* Al4GeO8 (space group C2/m): SevenNet-0 (machine-learned potential) formation energy per atom -2.74 eV per atom
* SnSi5Ge2C4 (space group Pm): DFT-PBEsol (remark: doubtful: it includes the strain energy of another functional's geometry) formation energy per atom 0.36 eV per atom
* BiSb3STe5 (space group Cm), sheet, 1-layer: PET-OMat-S (machine-learned potential) (remark: doubtful: it includes the strain energy of another functional's geometry) formation energy per atom -0.07 eV per atom
* Ga4SeS3 (space group Cm), sheet, 1-layer: r2SCAN+D3(BJ) formation energy per atom -0.73 eV per atom
* Tl2VCS (space group P-6m2): DFT (LDA) (remark: doubtful: it includes the strain energy of another functional's geometry) formation energy per atom 0.29 eV per atom
* CaSnO3 (space group I4/mcm): SevenNet-l3i5+D3(BJ) (machine-learned potential) formation energy per atom -2.30 eV per atom
* PdTeSe (space group P21/c): DFT-PBE formation energy per atom -0.25 eV per atom
* In3P2As (space group I-4m2): SevenNet-l3i5 (machine-learned potential) formation energy per atom -0.23 eV per atom
* RuRh5 (space group C2/m): DFT-PBE (remark: doubtful: it includes the strain energy of another functional's geometry) formation energy per atom 0.02 eV per atom
* InGaSb2 (space group P3m1): PET-MAD-S 1.6 (machine-learned potential) formation energy per atom -0.20 eV per atom
* TiBrCl (space group P4/nmm): vdW-DF-C09 (remark: doubtful: it includes the strain energy of another functional's geometry) formation energy per atom -1.27 eV per atom
* L10 NiFe: DFT-PBEsol formation energy per atom -0.05 eV per atom
* VCoSi (space group F-43m): MACE-MPA-0 (machine-learned potential) formation energy per atom -0.46 eV per atom
* GaIn2P2As (space group Cm): DFT-PBEsol formation energy per atom -0.24 eV per atom
* W2Cr5 (space group C2/m): DFT-PBE (remark: doubtful: it includes the strain energy of another functional's geometry) formation energy per atom 0.14 eV per atom
* Bi2Se2S (space group Pnma): PET-OMat-S (machine-learned potential) formation energy per atom -0.35 eV per atom
* In5AlGa2P3Sb5 (space group Pm): SevenNet-l3i5 (machine-learned potential) formation energy per atom -0.17 eV per atom
* Ru2Ir (space group Immm): RPBE (remark: doubtful: it includes the strain energy of another functional's geometry) formation energy per atom 0.01 eV per atom
* AuCuSn2 (space group P312): r2SCAN+D3(BJ)-ATM+SOC (remark: doubtful: it includes the strain energy of another functional's geometry) formation energy per atom -0.07 eV per atom
* AuAlSe2 (space group Pmn21): PBE+D3(BJ) formation energy per atom -0.35 eV per atom
* MgCdAlGa3O8 (space group R3m): MACE-MPA-0+D3(BJ) (machine-learned potential) formation energy per atom -2.30 eV per atom
* Y3Ag2 (space group P4/mbm): MACE-MPA-0 (machine-learned potential) formation energy per atom -0.24 eV per atom
* GaBAl6N8 (space group F-43m): DFT-PBEsol formation energy per atom -1.23 eV per atom
* Mg4Cd3O7 (space group C2/m): DFT-PBE formation energy per atom -1.89 eV per atom
* HfGeSi4N8 (space group P1): PET-OMat-S (machine-learned potential) formation energy per atom -0.88 eV per atom
* Sc3InN4 (space group P2/c): TPSS (remark: doubtful: it includes the strain energy of another functional's geometry) formation energy per atom -1.43 eV per atom
* SnGe2Si (space group Cm): DFT-PBE formation energy per atom 0.07 eV per atom
* SnS (space group Pnma): DFT (LDA) (remark: doubtful: it includes the strain energy of another functional's geometry) formation energy per atom -0.56 eV per atom; vs expt.: formation enthalpy = -24 kcal/mol (298 K)
* BaCoO2 (space group P3121): DFT-PBE (remark: doubtful: it includes the strain energy of another functional's geometry) formation energy per atom -1.73 eV per atom
* Mn2Fe3Co3 (space group R-3m): DFT-r2SCAN (remark: doubtful: it includes the strain energy of another functional's geometry) formation energy per atom -0.05 eV per atom
* Bi3SbSn4O14 (space group R-3m): LAK (remark: doubtful: it includes the strain energy of another functional's geometry) formation energy per atom -1.72 eV per atom
* Cd3SeS2 (space group Imm2): DFT-r2SCAN formation energy per atom -0.80 eV per atom